Simulation summary

Q: What does r²SCAN ΔSCF on r²SCAN+rVV10 geometries give for a P atom (bonded to 3 O and C) of intact adsorbed BuPO3H2 on clean (111) surface of copper (areal coverage of 0.67 per square nanometer) (remark: its lab check passed, but had no case like this)?
A: The BE(P 2p3/2) relative to the Fermi edge with single-line experimental calibration is 133.90 eV.